Q: What does DFT-PBEsol give for K2CeF6 [P-62m]?
A: The D_calc is 4.066 g/cc, the average nearest-neighbor distance is 2.347 Å, the cell length a is 6.509 Å, the lattice parameter c is 3.698 Å and the average distance from the Ce site to its 9 nearest neighbors is 2.318 Å.
In experiments on it, a = 6.52, c = 3.71 Å (hexagonal).

Task: estimate the PET-OMat-S (machine-learned potential) result for GdRu2GeC [Cmcm].
Answer: lowest Γ-point phonon frequency excluding acoustic modes (imaginary reported as negative) 88.89 cm^-1

Q: What does DFT-r2SCAN give for ordered HfSn0.5Si0.5O4 [Imm2, orthorhombic]?
A: The calculated band gap is 3.3 eV.

Q: What does HSEsol give for CdLi2GeS3Se [Cm, monoclinic] (remark: doubtful)?
A: The directionally averaged hole effective mass (harmonic mean) is 0.636 mₑ.

Task: estimate the HSE06+BSE result for ordered HfSn0.5Ge0.5O4 [I-4m2, tetragonal] (+1.5% shear deformation between [110] and [001]).
Answer: index of refraction at 589 nm (excitons included) 2.131

Q: What does DFT-PBEsol give for RuCo6 [C2/m] (remark: doubtful)?
A: The magnetic moment is 1.3 μ_B/atom.

Task: estimate the DFT-r2SCAN result for Pt2ZrSi3 [I4/mmm, tetragonal].
Answer: average DOS within approximately ±0.4 eV of the Fermi level 0.314 states/eV per atom

Task: estimate the HSEsol result for La2Pt8NiPd [P6/mmm] (-2% biaxial strain in the (10-10) plane).
Answer: calculated band gap 0.0 eV

Q: What does DFT-r2SCAN give for ordered In0.625Al0.375P0.125Sb0.875 [Pmm2, orthorhombic]?
A: The D_calc is 5.047 g/cc, the average nearest-neighbor distance is 2.679 Å, the cell length a is 4.464 Å, the b-axis length is 8.968 Å, the lattice parameter c is 12.64 Å and the average distance from the In site to its 4 nearest neighbors is 2.789 Å.

Q: What does DFT (LDA) give for C6H7FO3 [P1] (remark: doubtful: it includes the strain energy of another functional's geometry)?
A: The formation energy per atom is -0.5 eV/atom.

Task: estimate the DFT-r2SCAN result for In7P2As4Sb [R3m, rhombohedral] (external pressure of 4 GPa).
Answer: relative volume change -5.886 %

Q: What does HSE06+D3 give for Ge2H6O2S [Cmcm, orthorhombic]?
A: The V/N is 14 Å³/atom.

Task: estimate the DFT-HSE06 result for Pd2CrO6 [C2/m, monoclinic] (ferromagnetic (110) planes stacked antiferromagnetically).
Answer: magnetic moment 0.0 μ_B/atom

Task: estimate the BEEF-vdW result for Y6P3As2Bi [C2/m] (remark: doubtful: it includes the strain energy of another functional's geometry).
Answer: formation energy per atom -1.4 eV/atom

Task: estimate the TASK result for CsPbBr3 [P4/mbm].
Answer: effective mass of electrons 0.27 mₑ

Q: What does rSCAN give for B3N2As [R32, rhombohedral] (remark: doubtful: it includes the strain energy of another functional's geometry)?
A: The formation energy per atom is -0.6 eV/atom.

Task: estimate the MACE-MPA-0 (machine-learned potential) result for SnO2 [I4/m] (+2.25% shear strain between [100] and [001]).
Answer: energy difference ΔE with respect to the unstrained lattice 1.237 meV per atom and τ_shear 1.129 GPa

Q: What does DFT-r2SCAN give for MnCaBaO4 [I4mm, tetragonal] (remark: doubtful)?
A: The directionally averaged hole effective mass (harmonic mean) is 1.360 mₑ.

Task: estimate the PET-OMat-S (machine-learned potential) result for BiBa2I [P4/mmm, tetragonal].
Answer: second-order elastic constant C44 7.20 GPa, polycrystalline Poisson's ratio ν (Hill average) 0.278, polycrystalline longitudinal sound velocity 2.646 km s⁻¹, speed of sound (shear waves, polycrystal) 1.466 km s⁻¹ and θD from elastic constants 135.3 K

Q: What does MS-PBEl give for Ti4GaSn [P-6m2] (+0.5% biaxial strain in the (0001) plane)?
A: The average DOS within approximately ±0.2 eV of the Fermi level is 0.962 states/eV per atom, the energy difference ΔE with respect to the unstrained lattice is 0.827 meV per atom and the average in-plane normal stress (+ tensile, − compressive) is 1.618 GPa.

Task: estimate the r2SCAN+SOC result for AgVHf [P4/nmm, tetragonal].
Answer: formation energy per atom 0.0 eV/atom

Task: estimate the MS-PBEl result for Ir7Nb5 [Pmm2, orthorhombic] (+3.6% equibiaxial strain in (001)).
Answer: calculated band gap 0.0 eV

Q: What does PET-OMAD-S (machine-learned potential) give for Mo5Ti2 [C2/m, monoclinic]?
A: The formation energy per atom is -0.2 eV/atom.

Q: What does DFT-r2SCAN give for Mn3S2Se [P6_3mc, hexagonal]?
A: The max. atomic spin moment ms is 4.492 μ_B.

Q: What does LAK give for carbon dioxide phase I (external pressure of 6 GPa)?
A: The directionally averaged hole effective mass (harmonic mean) is 3.095 mₑ.

Task: estimate the DFT-HSE06 result for YGeNO2 [Imma, orthorhombic].
Answer: effective mass of electrons 0.69 mₑ

Task: estimate the DFT-HSE06 result for Ac2MnO4 [I4/mmm, tetragonal].
Answer: magnetic moment 0.7 μ_B/atom

Task: estimate the DFT-r2SCAN result for CuCoO4 [I4_1md, tetragonal] (external pressure of 12 GPa).
Answer: magnetic moment 0.3 μ_B/atom

Task: estimate the DFT-PBEsol result for CeIn2 [Cmmm].
Answer: V/N 25 Å³/atom

Task: estimate the DFT-r2SCAN result for MnPt2Fe [Pmmm, orthorhombic] (remark: not the ground state).
Answer: bulk modulus K 196 GPa

Task: estimate the HSE06+D3(BJ) result for GaAuCl4 [P-1, triclinic] (in the HgGaCl4 lattice).
Answer: calculated band gap 3.3 eV

Task: estimate the PET-MAD-S 1.6+D3(BJ) (machine-learned potential) result for PbMgSSe [P-6m2, hexagonal] (-0.8% equibiaxial strain in (0001)).
Answer: energy difference ΔE with respect to the unstrained lattice 1.079 meV per atom and average in-plane normal stress (+ tensile, − compressive) -0.939 GPa